Crystal; Symmetry; System; Method; Remark; Result
wurtzite gallium(III) nitride; -; N self-interstitial adjacent to a Sc substitutional on Ga (N_i–Sc_Ga), charge +2, spin 1/2, about Cs symmetry, nucleus: N with 1 N at 1.18 Å, 1 Ga at 2.04 Å and 1 Sc at 2.37 Å, part of the defect and with the most spin, mean of 2 alike; HSE06; -; local p-channel spin population (PAW-sphere projection) 0.246 electrons
monoclinic hafnia; -; missing O atom adjacent to a C substitutional on O (VO–CO), on the O site with 4 Hf neighbours at a mean 2.20 Å and the O site with 4 Hf neighbours at a mean 2.20 Å, net spin 1 μB at charge -1 and 0 μB at charge -2, in a metastable form at charge -1; HSE06; such barriers missed their lab check, and real ones can be far lower; "classical activation energy for electron capture at charge -1, from the CC diagram 0.07 eV; electron capture barrier from Marcus theory (initial charge state -1) 0.06 eV"
sphalerite (zinc sulphide); -; Al substitutional on Zn adjacent to an Al substitutional on Zn (AlZn–AlZn), charge 0, atom: S with 2 Zn at 2.32 Å and 2 Al at 2.38 to 2.39 Å, 2.4 Å from the defect; HSE06 ΔSCF on r2SCAN geometries; such values missed their lab check, which had only other elements; S 2p core-level binding energy shift from the defect-free crystal -0.30 eV
4H-silicon carbide; -; F in an interstitial position adjacent to a B substitutional on Si (F_i–B_Si), 4H polytype, charge -1, spin 1/2, on the quasi-cubic site of Si, about C1 symmetry, nucleus: C with 4 Si at 1.83 to 1.90 Å, 2.57 Å from the atom with the most spin; PBEsol on HSE06 geometries; this charge is never the stable one; "isotropic ¹³C hyperfine coupling constant 32.4 MHz; anisotropic ¹³C HFC A_aniso (A∥ = A_iso + 2A_aniso) 3.76 MHz; site spin magnetisation (Voronoi-cell integration) 0.039 electrons"
V_O–N complex near the a-HfO2/a-InGaZn4O7 interface; -; 1.8 Å into the amorphous InGaZn4O7 from interface 1; TASK; "one site in one model; shallow levels aren't counted; the defect moves or rebonds away from this site; includes a wider rearrangement of the stack; a more oxidized form may be more stable"; energetically favored charge state with the Fermi level at the top of the valence band of amorphous InGaZn4O7 5 e
SiH(GeH3)2-H + H2O2 + HCl in water, oxidation at the Si-H bond (cluster model of SiGe); -; 3 further explicit waters, etchant at 1 mol/L, its parts already together, one-step oxidation; PBE0-D3(BJ)/SMD//B3LYP-D4; this method missed its lab check; "Gibbs free energy of association of the separated reactants into the reactant complex at 25 °C 30.6 kJ mol⁻¹; ΔG‡ relative to separated reactants for Si-O bond formation, H-O bond formation, Si-H bond breaking, O-O bond breaking and H transfer, 25 °C 118.6 kJ mol⁻¹; ΔG of the product complex vs. separated reactants (25 °C) -401.1 kJ mol⁻¹"
alpha-aluminum oxide; -; Y substitutional on Al adjacent to a Mg substitutional on Al (YAl–MgAl), charge 0, spin 1/2, about C1 symmetry, nucleus: Al with 6 O at 1.85 to 1.96 Å, 1.96 Å from the atom with the most spin; DD-PBE0 on HSE06 geometries; -; "²⁷Al quadrupolar coupling constant 5.36 MHz; site spin magnetisation (Voronoi-cell integration) 0.001 electrons"
wurtzite aluminum nitride; P6_3mc, no. 186; Ti substitutional on Al adjacent to a Sc substitutional on Al (TiAl–ScAl), charge -1, spin 1, about Cs symmetry, nucleus: Ti with 4 N at 2.03 to 2.22 Å, part of the defect and with the most spin; PBEsol on HSE06 geometries; not checked against measurements; ⁴⁷Ti quadrupolar coupling constant 15.5 MHz
cubic carbon; Fd-3m, no. 227; Be on a lattice site adjacent to B on a lattice site (BeC–BC), charge 0, spin 1/2, about Cs symmetry, nucleus: C with 4 C at 1.50 to 1.55 Å, 1.5 Å from the atom with the most spin, mean of 2 alike; r2SCAN on HSE06 geometries; probably depends on the cell's size; site spin magnetisation (Voronoi-cell integration) 0.011 electrons
As dangling bond (backed by one Al, one Ga and one In) with added S near the interface of Al2O3 on As-terminated In0.5Ga0.5As(001); -; 0.8 Å into the In0.5Ga0.5As from interface 2, the lower As-terminated (001) face of In0.5Ga0.5As against Al2O3; r2SCAN; "one site in one model; one charge is only metastable; a lower structure may be missing; the passivant also bonds to other atoms; the same calculation in HSE06 missed its lab check"; thermodynamic charge transition level ε(+1/0) referenced to the In0.5Ga0.5As valence band maximum -0.27 eV
orthorhombic hafnium disilicide; Cmcm, no. 63; unsupported nanowire of diameter 0.41 nm with its axis along [001], made, 3 atoms per repeat, as HfSi2, 300 K, current along the wire; RPBE on rescaled r2SCAN geometries; "not checked against measurements; functionals differ widely on its moments; another spin state competes"; "ballistic Landauer conductance at μ − E_F = -0.2 eV 1.95 G₀; ballistic Landauer conductance at μ − E_F = -0.1 eV 1.58 G₀; ballistic Landauer conductance at μ − E_F = +0.1 eV 2.07 G₀; ballistic Landauer conductance at μ − E_F = +0.2 eV 2.63 G₀"
reaction HfH(NH2)(Cp)* → HfH(Cp)* + NH2* on Hf/N-terminated HfN(100); -; -; RPBE//rev-vdW-DF2; -; energy barrier for the surface reaction from the adsorbed initial state 1.29 eV
diamond-cubic Ge; Fd-3m; Ga on Ge's site next to N on Ge's site, in its lowest form at each charge; r2SCAN; one charge would lose its carrier to a band; "charge-state transition level (-/2-) referenced to the VBM 0.54 eV; rate of change with pressure of E_T − E_V for the (-1/-2) level 31 meV/GPa; pressure coefficient of the (-1/-2) transition level relative to the conduction band, as depth below the CBM 16 meV/GPa"
initially unpassivated iridium (111) surface with hydrogen adsorbed to an areal density of 11.8 atoms/nm²; -; reaction 1/2 H2(g) → H(surface), 0.76 nm² cell; RPBE//r2SCAN+rVV10; r2SCAN+rVV10 missed its lab check; "average reaction energy from zero to this coverage -0.31 eV; mean reaction energy between 7.9 nm⁻² and this coverage -0.32 eV"
single oxygen vacancy flanked by 2 N that substitute for 2 O, near the interface of amorphous HfO2 on amorphous In3GaZn2O8; -; 0.1 Å into the amorphous HfO2 from interface 1; TASK; "one site in one model; the glass itself may hold the carrier; involves a charge at which two N have bonded as N2 or its anion; the defect moves or rebonds away from this site; the same calculation in HSE06 missed its lab check"; "Fermi level above the amorphous In3GaZn2O8 VBM at which charge states +6 and +5 have equal formation energy 0.74 eV; Fermi level above the amorphous In3GaZn2O8 VBM at which charge states +5 and +3 have equal formation energy 0.69 eV"
amorphous indium-zinc oxide (1:2 In:Zn); -; "O atom (bonded to 1 In and 3 Zn; 3.16 Å from the defect) at an O vacancy (charge +2; the missing O was bonded to 1 In and 3 Zn; nearest metals Zn at 2.5 Å, In at 2.8 Å, Zn at 2.9 Å, Zn at 3.0 Å and Zn at 3.1 Å)"; r2SCAN; "such values missed their lab check; a learned potential made the glass"; "¹⁷O quadrupolar coupling constant C_Q 2.00 MHz; EFG tensor asymmetry 0.72"
adsorbed Al(CH3)Cl2 splitting into adsorbed AlCl2 and CH3 on the η2-CuAl(001) slab (Al/Cu-terminated, axes b < c < a); -; -; rev-vdW-DF2; -; "aluminum-carbon distance in the activated complex (bond being broken) 2.77 Å; magnitude of the TS imaginary frequency with the slab atoms held fixed 58 1/cm; net Bader charge of the adsorbate at the transition state -0.54 e; E_ZPE(TS) − E_ZPE(IS) -0.02 eV"
V_Ga close to the coherent In0.5Ga0.5As/InP(001) heterointerface, In0.5Ga0.5As strained to InP; -; 8.1 Å into the In0.5Ga0.5As from interface 1, at a site bonded to 4 As; HISS; "one site in one model; the defect moves or rebonds away from this site; not converged with the cell's size; the same calculation in HSE06 missed its lab check"; thermodynamic charge transition level ε(+1/-3) referenced to the In0.5Ga0.5As valence band maximum 0.71 eV
fluorinated rutile SnO2(110), with 9.3 F per nm²; -; reaction Sn* + F* + SiBr4(g) → SnBr* + SiFBr3(g) at a top Sn atom (originally bonded to 5 O and 1 F), 1.29 nm² cell; HSE06-D3(BJ)//r2SCAN+rVV10; "not checked against measurements; sensitive to the slab's thickness"; ligand-uptake reaction energy -0.98 eV
amorphous Si3N4 with 4.3 NH2 and 4.3 NH per nm²; -; etch step (*N)2(*NH)Si(NH2) + HF(g) + NH3(g) → (*N)2SiF(NH2)···*NH2 + NH3(g) (HF adding across the Si-N back bond (to *NH), with NH3 as the proton's relay), at the Si that starts bonded to N at 1.71, N at 1.71, N at 1.81 and N at 1.85 Å, 1.16 nm² cell; r2SCAN+rVV10; "a proton is already shared or passed in the adsorbed state; one patch of a glass that a learned potential made; one site of one small amorphous model; the surface is metastable, as it has a lower form"; ΔZPE for co-adsorption of both molecules prior to reaction 0.20 eV
hexagonal tantalum mononitride; P-62m, no. 189; bound I–vacancy pair, with the vacancy on the Ta site,, the lowest of the inequivalent Ta sites, I next to 3 N and 1 Ta; r2SCAN; rough, from a coarse k-mesh; relaxation volume 5.9 Å^3
α-quartz SiO2(0001) with 9.7 geminal silanols per nm²; -; "etch step (*O)SiF3 + FNO(g) → *ONO + SiF4(g) (FNO breaking the last Si-O back bond; once the site has reacted with 1 HF), 1.44 nm² cell"; HSE06-D3(BJ)//r2SCAN+rVV10 with a CCSD(T) cluster correction; "r2SCAN+rVV10 missed its lab check on barriers; a lower path may exist"; "barrier height referenced to an intermediate 1.10 eV; saddle-point energy relative to the separated-reactant asymptote 0.78 eV; reverse barrier from the adsorbed products 0.92 eV; overall E_a (max. rise from any state to a later one, incl. desorption) 1.10 eV"
an As vacancy near the interface of HfO2 on Ga-terminated GaAs(001); -; 7.6 Å into the GaAs from interface 1, the upper cation-terminated (001) face of GaAs against HfO2, at a site bonded to 4 Ga; HSE06; "one site in one model; one charge is only metastable; this method missed its lab check; includes rebonding"; "optical (vertical) defect level for charge +2 → +1, referenced to the valence band edge of GaAs 0.39 eV; E_relax after vertical transition (+2 → +1) 0.84 eV; mass-weighted distortion ΔQ (+2/+1) 11.1 amu^½ Å"
amorphous In-Ga-Zn oxide (In:Ga:Zn = 2:1:3); -; "Zn atom (bonded to 4 O; to 5 O without the defect; 2.18 Å from the defect) at an O vacancy with two H 3.6 and 3.9 Å away (charge +2; as one H on metal and a hydroxyl; the missing O was bonded to 1 In and 3 Zn; the metals nearest to the vacant site are Zn at 1.7 Å, Zn at 2.2 Å, Zn at 2.2 Å, In at 2.5 Å and Zn at 3.0 Å)"; LAK on r2SCAN geometries; "such values missed their lab check; a learned potential made the glass"; ⁶⁷Zn quadrupolar coupling constant C_Q -18.5 MHz
Si(100)-(2×1), with one H on each dimer atom; -; "Cl atom (in Cl2OV; bonded to V; one of 2 alike) of the adsorbed product of the step Si-H* + VOCl3 → Si-VOCl2* + HCl, coverage 0.85 per nm²"; r2SCAN+rVV10; the product may have lower forms; "length of the Cl–V bond 2.15 Å; perpendicular height above the outermost heavy atom of the adsorbate-free substrate 2.7 Å"
amorphous In-Zn oxide (In:Zn = 1:5); -; O atom (bonded to 2 In and 2 Zn at 1.95 to 2.44 Å), defect-free, quenched sample 6; r2SCAN; "such values missed their lab check; a learned potential made the glass"; "¹⁷O quadrupolar coupling constant C_Q -2.14 MHz; EFG tensor asymmetry 0.39"
Ni on W's site beside a vacancy of S in free-standing monolayer 2H-WS2; -; -; r2SCAN+rVV10; such values missed their lab check; "charge-state transition level (+/0) referenced to the VBM 0.22 eV; charge-state transition level (+/0) under the CBM 1.76 eV; ε(+1/0) vs. vacuum -5.73 eV; charge-state transition level (0/-) referenced to the VBM 1.44 eV; charge-state transition level (0/-) under the CBM 0.53 eV; ε(0/-1) vs. vacuum -4.51 eV"
the reactant complex of the gas-phase ligand exchange Al(CH3)2Cl + Si(CH3)3(N(CH3)2) → Al(N(CH3)2)(CH3)Cl + Si(CH3)4; -; singlet; ωB97X-D3(BJ); -; "r_Si–C (bond formed during the reaction) 4.09 Å; Si-C Mayer bond order (bond formed by the reaction) 0.00"
baddeleyite (zirconium dioxide); -; Ta substitutional on Zr adjacent to a Sr substitutional on Zr (TaZr–SrZr), charge 0, spin 1/2, about C1 symmetry, nucleus: Zr with 7 O at 2.04 to 2.31 Å, 3.91 Å from the atom with the most spin; r2SCAN on HSE06 geometries; "this charge is never the stable one; the isotropic part lacks core polarization; in a test radical the isotropic part was over 25% off the all-electron value"; b(⁹¹Zr) (axial hf coupling, A∥ = a + 2b) -3.74 MHz
the aqueous cleavage of the Si-H bond of Si(SiH3)3-H (a cluster model of silicon) by F⁻; -; 1 further explicit water, etchant at 1 mol/L, associative path; ωB97M-V/SMD//B3LYP-D4; "this method missed its lab check; with so few waters the barrier may be far off"; "activation free energy at 25 °C (largest rise from the reactants or any earlier minimum) 71.7 kJ mol⁻¹; common logarithm of the transition-state theory (TST) rate per bond per second in 1 molar etchant at 25 °C 0.2; dilute-limit log k at 25 °C (k = second-order Eyring rate constant per bond in M⁻¹ s⁻¹) 0.2"
H loss from adsorbed CH3OH to give CH2OH* and H* on Ru(0001) after preadsorption of 1.9 C5H5 per nm²; -; 1.59 nm² cell; rev-vdW-DF2; "this method missed its lab check on clean surfaces' barriers; the clean surface's cell may differ in width"; transition-state energy relative to that on the clean surface, both referenced to the gas phase 0.20 eV
bond-breaking step that turns adsorbed SiCl2F2 into adsorbed SiClF2 plus chlorine adatom on Si/Ti-terminated Ti5Si3(0001); -; -; rev-vdW-DF2; "the program warned about an electronic state; the barrier may be too low, as DFT didn't follow the whole path; it probably has a faster way to split"; "silicon-chlorine distance in the activated complex (bond being broken) 3.47 Å; magnitude of the TS imaginary frequency with the slab atoms held fixed 57 1/cm; net Bader charge of the adsorbate at the transition state -1.23 e; E_ZPE(TS) − E_ZPE(IS) -0.01 eV"